Calculated properties

- TlMo₃Te₃ (P6₃/m), r²SCAN geometry: r²SCAN + Boltzmann transport with a constant mean free path (remark: this method missed its lab check; without dispersion, so weakly bound layers or chains may lie too far apart; its Fermi surface is small, so slight doping could change this greatly; a component's sign depends on the scattering that is assumed; so anisotropic that a polycrystal's value can lie far from the mean; numerically unsure, as it hardly conducts in one direction) normal Hall coefficient at 295 K (low field along a, negative for n-type conduction) -0.568 ×10⁻¹⁰ m³/C, R_H (ordinary, B → 0, B ∥ c, T = 295 K, negative if electron-like) -1390 ×10⁻¹⁰ m³/C, ordinary R_H at 295 K (low-field limit, directional average, negative if electron-like) -465 ×10⁻¹⁰ m³/C